hybrid DFT (HSE06) gives the complex formed by Sr on the Hf site and a H interstitial defect in ferroelectric orthorhombic HfO2 (charge 0, spin 1/2, about C1 symmetry, nucleus: Hf with 7 O at 2.01 to 2.26 Å, 2.08 Å from the atom with the most spin) (remark: this charge is never the stable one; the electron may be partly the host's own; the isotropic part lacks core polarization) a smallest-magnitude principal value of the ¹⁷⁷Hf hyperfine tensor of -24.8 MHz, a ¹⁷⁷Hf A-tensor eigenvalue of intermediate magnitude of -26.1 MHz and a ¹⁷⁷Hf HFC principal value A_ii (greatest in magnitude) of -27.8 MHz.